[a collision-limit estimate on CCSD(T)//PBE0-D3(BJ)] gas-phase reaction ZnCl2(NCMe) → ZnCl2 + MeCN, NCMe: acetonitrile (remark: not checked against measurements): log10 of an upper bound on the high-pressure rate constant in s⁻¹ (200 °C) = 8.0, log10 of an upper bound on the high-pressure rate constant in s⁻¹ (300 °C) = 9.2, log10 of an upper bound on the high-pressure rate constant in s⁻¹ (400 °C) = 10.1